Relaxed structures from a DFT study of Mn substituting for Co at the coincidence interface of Si-terminated CoSi2(111) with two sheets of graphene

They can include metastable forms and reference structures, such as a clean host or a free molecule. Learned potentials proposed many of the starting structures, and made any amorphous part.

A slab (C84Co36Si72), relaxed in r2SCAN+rVV10 with the first 69 atoms held:
192
Lattice="5.6295 9.7506 0 -11.259 0 0 0 0 30.24" pbc="T T F"
C -9.938 0.454 9.83
C -2.432 0.453 9.834
C -4.844 0.918 9.834
C -1.091 0.918 9.83
C -7.257 1.382 9.833
C -3.504 1.382 9.837
C -9.669 1.847 9.827
C -5.916 1.847 9.832
C -8.33 2.31 9.832
C -0.823 2.311 9.827
C -3.235 2.775 9.834
C 0.517 2.775 9.83
C -5.648 3.239 9.827
C -1.894 3.239 9.832
C -8.061 3.704 9.834
C -4.308 3.704 9.83
C -6.72 4.168 9.83
C 0.786 4.169 9.834
C -1.627 4.632 9.833
C 2.126 4.632 9.837
C -4.04 5.097 9.827
C -0.287 5.098 9.832
C -6.452 5.561 9.827
C -2.7 5.56 9.832
C -5.112 6.025 9.83
C 2.394 6.025 9.834
C -0.019 6.489 9.827
C 3.735 6.489 9.832
C -2.432 6.954 9.834
C 1.321 6.954 9.83
C -4.844 7.419 9.834
C -1.091 7.419 9.83
C -3.504 7.883 9.837
C 4.002 7.883 9.833
C -5.916 8.348 9.832
C 1.59 8.347 9.827
C -0.823 8.812 9.827
C 2.929 8.811 9.832
C -3.236 9.276 9.834
C 0.517 9.275 9.83
C -1.895 9.74 9.832
C 5.611 9.74 9.827
Si -9.134 0.296 13.237
Si -5.378 0.299 13.237
Si -1.629 0.3 13.237
Si -3.504 3.547 13.237
Si 0.252 3.55 13.237
Si -7.258 3.551 13.237
Si -5.378 6.8 13.237
Si -1.629 6.801 13.237
Si 2.125 6.797 13.237
Co -9.133 2.464 13.892
Co -5.382 2.466 13.892
Co -1.626 2.467 13.892
Co -7.255 5.717 13.892
Co -3.503 5.714 13.892
Co 0.248 5.716 13.892
Co -5.382 8.966 13.892
Co -1.626 8.968 13.892
Co 2.126 8.964 13.892
Si -7.257 1.382 14.658
Si -3.504 1.382 14.655
Si 0.249 1.382 14.657
Si -5.38 4.632 14.657
Si -1.627 4.632 14.658
Si 2.126 4.632 14.655
Si -3.504 7.883 14.655
Si 0.249 7.883 14.657
Si 4.002 7.883 14.658
C -3.809 0.058 6.456
C -0.056 0.058 6.456
C -6.222 0.523 6.456
C -2.469 0.523 6.457
C -8.634 0.987 6.456
C -4.881 0.987 6.456
C -7.294 1.451 6.457
C 0.212 1.451 6.456
C -9.707 1.916 6.456
C -2.2 1.916 6.456
C -4.613 2.38 6.456
C -0.86 2.38 6.456
C -7.026 2.844 6.456
C -3.273 2.844 6.456
C -5.685 3.309 6.456
C 1.821 3.309 6.456
C -8.098 3.773 6.457
C -0.592 3.773 6.456
C -3.005 4.237 6.456
C 0.748 4.237 6.457
C -5.417 4.702 6.456
C -1.664 4.701 6.457
C -7.83 5.166 6.456
C -4.077 5.166 6.456
C -6.49 5.63 6.456
C 1.016 5.63 6.456
C -1.396 6.095 6.456
C 2.357 6.094 6.456
C -3.809 6.559 6.456
C -0.056 6.559 6.456
C -6.222 7.023 6.456
C -2.469 7.023 6.456
C -4.881 7.487 6.456
C 2.625 7.487 6.456
C 0.212 7.952 6.456
C 3.965 7.952 6.457
C -2.2 8.416 6.456
C 1.552 8.416 6.456
C -4.613 8.88 6.456
C -0.86 8.88 6.456
C -3.273 9.345 6.456
C 4.233 9.345 6.456
Si -9.134 2.463 16.178
Si -5.382 2.464 16.178
Si -1.628 2.464 16.178
Si -7.258 5.714 16.178
Si -3.505 5.714 16.178
Si 0.248 5.714 16.178
Si -5.382 8.964 16.178
Si -1.628 8.964 16.178
Si 2.125 8.964 16.178
Co -7.257 1.381 16.955
Co -3.504 1.381 16.953
Co 0.249 1.381 16.954
Co -5.381 4.631 16.954
Co -1.628 4.631 16.955
Co 2.125 4.631 16.953
Co -3.504 7.881 16.953
Co 0.249 7.881 16.954
Co 4.002 7.881 16.955
Si -9.134 0.297 17.687
Si -5.38 0.298 17.687
Si -1.628 0.298 17.687
Si -7.257 3.548 17.687
Si -3.504 3.547 17.687
Si 0.249 3.548 17.687
Si -5.38 6.798 17.687
Si -1.628 6.798 17.687
Si 2.125 6.798 17.687
Si -7.27 1.369 19.256
Si -3.517 1.369 19.255
Si 0.236 1.369 19.256
Si -5.393 4.619 19.256
Si -1.64 4.619 19.256
Si 2.113 4.619 19.255
Si -3.517 7.869 19.255
Si 0.236 7.869 19.256
Si 3.989 7.869 19.256
Co -9.147 0.285 19.989
Co -5.393 0.286 19.989
Co -1.641 0.286 19.989
Co -7.27 3.536 19.989
Co -3.517 3.536 19.989
Co 0.236 3.536 19.989
Co -5.393 6.786 19.989
Co -1.641 6.786 19.989
Co 2.112 6.786 19.989
Si -9.146 2.453 20.762
Si -5.393 2.453 20.762
Si -1.64 2.453 20.762
Si -7.269 5.703 20.762
Si -3.516 5.703 20.762
Si 0.237 5.703 20.762
Si -5.393 8.953 20.762
Si -1.64 8.953 20.762
Si 2.113 8.953 20.762
Si -9.147 0.285 22.29
Si -5.394 0.285 22.29
Si -1.641 0.285 22.29
Si -7.27 3.535 22.29
Si -3.517 3.535 22.29
Si 0.236 3.535 22.29
Si -5.394 6.785 22.29
Si -1.641 6.785 22.29
Si 2.112 6.785 22.29
Co -9.147 2.45 23.045
Co -5.394 2.451 23.045
Co -1.641 2.45 23.045
Co -7.271 5.701 23.045
Co -3.518 5.701 23.045
Co 0.235 5.701 23.045
Co -5.394 8.951 23.045
Co -1.641 8.951 23.045
Co 2.112 8.951 23.045
Si -7.271 1.367 23.701
Si -3.518 1.367 23.701
Si 0.235 1.367 23.701
Si -5.395 4.617 23.701
Si -1.642 4.617 23.701
Si 2.112 4.617 23.701
Si -3.518 7.867 23.701
Si 0.235 7.868 23.701
Si 3.988 7.867 23.701
